Computed values

Formula, Space group, System, Theory, Remark, Result
Au₂BaH₂S₂Sr, P4mm, -, r²SCAN, -, hole conductivity effective mass (directional harmonic mean) 0.950 m_0
CuSn₂ intermetallic, Fm3̄m, -, GGA-PBEsol, doubtful, DOS near E_F (about ±0.2 eV) 0.479 states/eV per atom; Fermi-surface average of v_F 10.95 10⁵ m/s
hafnium tantalum vanadium oxide HfTa₂VO₈, C222, external pressure of 9 GPa, r²SCAN, -, magnetization M 0.22 Bohr magnetons per atom
zinc-blende beryllium selenide, -, "-3% equibiaxial strain in (111), other strain components zero", GGA-PBEsol, -, m_e* 0.33 m_0
S₅Sn₄Te₃, P3m1, under uniaxial strain of +2% in the [11̄00] direction, r²SCAN+D3(BJ), -, mean transverse normal strain -0.616 %
Cu3Au-type Ni₃Sn, -, (001) plane strained biaxially by -1%, r²SCAN, -, Fermi-surface average of v_F 1.559 10⁵ m/s; elastic strain energy 2.167 meV/atom; mean in-plane stress σ_∥ (positive = tensile) -2.738 GPa
calcium aluminum telluride Ca₂Al₂Te₅, P3̄m1, (0001) plane strained biaxially by -0.8%, HSE06+D3, -, V/N 32.6 Å^3/atom
cadmium mercury zinc selenide CdHgZn₃Se₅, Imm2, (001) plane strained biaxially by +2%, r²SCAN, -, V/N 25.5 Å^3/atom
Cu₆S₄Se₃TeV₂, Cm, (001) plane strained biaxially by +1%, r²SCAN, -, longest center-to-vertex distance in the Se coordination polyhedron 2.443 Å; strain perpendicular to the (001) plane -0.778 %
CoNi₁₂Cu₃ intermetallic, P4/mmm, -, vdW-DF2, -, V/N 12.0 Å^3/atom
Mg₂S₃SeZn₂, P3m1, -, GGA-PBEsol, -, static ε_r 8.2
zirconium niobium nickel antimonide ZrNbNi₁₂Sb₂, I4/mmm, -, GGA-PBEsol, -, DOS near E_F (about ±0.4 eV) 0.575 states/eV per atom; arithmetic mean of the Voigt and Reuss shear moduli 83.46 GPa; VRH Young's modulus 219.7 GPa; elastic stiffness constant C11 276.1 GPa; elastic stiffness constant C12 160.9 GPa; elastic stiffness constant C13 157.0 GPa